DFT results

Calculations on AsAu4Bi2Ca4P (P3m1, no. 156) with SevenNet-0 (machine-learned potential) yield a lowest optical-branch frequency at the BZ center (negative for an imaginary mode) of 26.23 cm-1.

Calculations on H6LaRh (R-3m, no. 166) with vdW-DF3-opt1 yield a volume per atom of 9.0 A^3/atom.

With PBEsol, we obtain for VPdN2 (I-42d) a density of electronic states g(E) within roughly 0.2 eV on either side of the Fermi level of 0.690 states/eV per atom.

With SevenNet-l3i5 (machine-learned potential), we obtain for Ba2SrSn2O7 (I4/mmm) a volume per atom of 15.7 A^3/atom.

Calculations on orthorhombic perovskite yttrium scandate with PBEsol yield a volume per atom of 12.1 A^3/atom.

Calculations on CaSSeY (P4mm, no. 99) with PBEsol yield a density of electronic states g(E) within roughly 0.2 eV on either side of the Fermi level of 0.281 states/eV per atom, a G_Hill of 47.26 GPa, an isotropic Young's modulus in the Voigt–Reuss–Hill (VRH) scheme of 117.3 GPa, a C11 of 132.7 GPa, a C12 of 73.26 GPa and a C13 of 19.63 GPa.

Calculations on As3CsMgZn3 (Pmm2, no. 25) (at the lattice parameters of CsCdZn3As3) with r²SCAN yield a calculated band gap of 0.53 eV.

Calculations on Co2P2O7 (C2/m) with PBEsol+SOC yield a magnetic moment per atom of 0.54 μB per atom.

Calculations on ordered TiS0.8Se1.2 (C2/m, no. 12) (ordered C2/m structure with 53% unlike-atom pairs) with SevenNet-l3i5 (machine-learned potential) (remark: doubtful: it includes the strain energy of another functional's geometry) yield an E_f of -1.19 eV/atom.

Calculations on MoTi3 (Cmcm, no. 63) with RPA@r²SCAN yield an E_f of 0.01 eV/atom.

With PBEsol, we obtain for CaCdSi2Zn (I-4m2, no. 119) an E_f of -0.23 eV/atom.

Calculations on AuNi2Pd9 (P4/mmm, no. 123) (under 12 GPa) with r²SCAN (remark: doubtful) yield a volume per atom of 13.8 A^3/atom.

With HSE06+D3, we obtain for COSe (R3m, no. 160) (at the lattice parameters of COS) a calculated band gap of 5.07 eV.

With HSE06, we obtain for Ag3CuLiZn4 (Imm2, no. 44) ((010) biaxial strain, ε = +1%) a calculated band gap of 0.00 eV.

With SevenNet-l3i5 (machine-learned potential), we obtain for BiFeNbO6Sr (R3, no. 146) ((0001) biaxial strain, ε = -2.25%) a strain energy Es of 9.076 meV atom⁻¹ and an avg. in-plane stress (+ = tension) of -4.684 GPa.

With MS1, we obtain for Al7Co2Cu2Ni3 (Amm2, no. 38) ((010) biaxial strain, ε = -3%) a density of electronic states g(E) within roughly 0.4 eV on either side of the Fermi level of 0.337 states/eV per atom.

Calculations on C6FI2N3O6 (C2, no. 5) with rVV10 yield a hole eff. mass (directional harmonic avg.) of 3.393 m0, a G_Hill of 7.31 GPa, an isotropic Young's modulus in the Voigt–Reuss–Hill (VRH) scheme of 18.88 GPa and a Poisson's ratio (Hill) of 0.291.

With optB88-vdW, we obtain for CaCuFeGe2 (I-4m2, no. 119) ((001) biaxial strain, ε = +1.2%) (remark: not the ground state) a density of electronic states g(E) within roughly 0.2 eV on either side of the Fermi level of 0.691 states/eV per atom, a spin polarization near the Fermi level of -28.71 % and a largest atomic spin magnetic moment of 1.942 Bohr magnetons.

Calculations on Cd2Mg4Se3Te3 (P3m1, no. 156) with PBEsol (remark: doubtful) yield an average high-frequency dielectric constant of 6.189 and a polarization-averaged long-wavelength refractive index of 2.488.

Calculations on AuNb6Ni (Pm-3, no. 200) with PBEsol yield a compression modulus of 199 GPa.

Calculations on Ta2Nb3Ti2 (R-3m) (on the lattice of Ta2W3Ti2) with r²SCAN yield a density of electronic states g(E) within roughly 0.2 eV on either side of the Fermi level of 1.550 states/eV per atom.

Calculations on Al2Ir2La (I4/mmm, no. 139) with r²SCAN yield a volume per atom of 19.1 A^3/atom.

Calculations on Pb4S5Zn (I4, no. 79) (at the lattice parameters of Pb4CdS5) with HSE06 yield a conduction-band effective mass of 0.28 m0.

With PBEsol, we obtain for Al2Co2IrMn2Ni (Imma, no. 74) a density of 9.225 g cm⁻³, a mean nearest-neighbor separation of 2.480 Å, a length of lattice vector a of 5.891 Å, a unit-cell parameter b of 11.42 Å, a lattice parameter c of 5.699 Å and an avg. NN distance at the Ni site (8 neighbors) of 2.470 Å.

Calculations on AgHfZr4 (P4/mmm, no. 123) with PET-OMat-S (machine-learned potential) yield a volume per atom of 22.1 A^3/atom.

Calculations on C4H4Cl2 (P-1, no. 2) with G0W0+BSE yield an EB of the lowest-lying direct exciton of 0.888 eV, an energy of the lowest optically active exciton of 5.062 eV and a real part of the complex refractive index at 589 nm with excitonic effects of 1.720.

Calculations on Hg4Mg2SeTe5 (Cm, no. 8) with PBEsol yield a volume per atom of 33.0 A^3/atom.

Calculations on HgLi2Se4Si (Ama2, no. 40) with PBEsol yield an isotropic aggregate VS of 1.670 km s⁻¹ and a Debye temperature derived from elastic moduli of 193.6 K.

Calculations on Ba3C (Cmme) with r²SCAN yield a volume per atom of 41.6 A^3/atom.

With rVV10, we obtain for C6H8Cl2N2Ni (P2/c, no. 13) (under 1.5 GPa) a volume per atom of 10.1 A^3/atom.

Calculations on FeSn2TaO8 (Immm) with PBEsol (remark: not the ground state) yield an E_f of -1.92 eV/atom.

Calculations on As5Ga6P (C2, no. 5) (uniaxial strain ∥ [100]: +3%, transverse dimensions constant) with r²SCAN yield a calculated direct gap Eg,dir of 0.854 eV.